First-principles data

With MACE-MPA-0 (machine-learned potential), we obtain for Al2CuPd (No. 123) (remark: without LO-TO splitting) a highest zone-center phonon of 291 cm⁻¹.
Calculations on Ru3WSi4 (No. 146) with SevenNet-l3i5 (machine-learned potential) (remark: without LO-TO splitting) yield a highest zone-center phonon of 413 cm⁻¹.
With MACE-MPA-0 (machine-learned potential), we obtain for Fe2YGeSi (No. 107) (+1.5% biaxial strain in the (001) plane) (remark: without LO-TO splitting) a highest zone-center phonon of 329 cm⁻¹.
With HSE06, we obtain for FeSi-type ruthenium monosilicide (+1.5% uniaxial strain along [001]) (remark: without LO-TO splitting) a highest zone-center phonon of 458 cm⁻¹.
Calculations on RbKPdBr4 (Pmmm) with r²SCAN (remark: without LO-TO splitting) yield a highest zone-center phonon of 245 cm⁻¹.
With rigid-ion Morse (force field), we obtain for CaSrO2 (No. 166) (remark: without LO-TO splitting) a highest zone-center phonon of 509 cm⁻¹.
Calculations on AlB2N3 (I-4m2) (at 12 GPa) with PBEsol (remark: without LO-TO splitting) yield a highest zone-center phonon of 1142 cm⁻¹.
Calculations on Cu2Co2PtNi (P4/mmm) with r²SCAN (remark: without LO-TO splitting) yield a highest zone-center phonon of 273 cm⁻¹.
Calculations on BaIn2AgZn (I4mm) (on the lattice of BaMg2AgZn) with HSE06 (remark: without LO-TO splitting) yield a highest zone-center phonon of 133 cm⁻¹.
Calculations on Al3InP3Sb (No. 160) with r²SCAN (remark: without LO-TO splitting) yield a highest zone-center phonon of 444 cm⁻¹.
Calculations on MgAgCaSi2 (No. 119) with LDA (remark: without LO-TO splitting) yield a highest zone-center phonon of 475 cm⁻¹.
With PBEsol, we obtain for HgNaRbF6 (No. 149) (remark: doubtful: a missing or small moment may come from starting with too little spin, or none; without LO-TO splitting) a highest zone-center phonon of 444 cm⁻¹.
With r²SCAN, we obtain for CdPt5 (No. 65) (remark: without LO-TO splitting) a highest zone-center phonon of 187 cm⁻¹.
Calculations on HfZrO4 (hafnium zirconate) (No. 12) with r²SCAN (remark: without LO-TO splitting) yield a highest zone-center phonon of 778 cm⁻¹.
Calculations on Cu2Ca2PAs (No. 187) (+0.8% uniaxial strain along [1-100]) with PBEsol (remark: without LO-TO splitting) yield a highest zone-center phonon of 278 cm⁻¹.
With PBEsol, we obtain for SrGaPO (P3m1) (remark: without LO-TO splitting) a highest zone-center phonon of 552 cm⁻¹.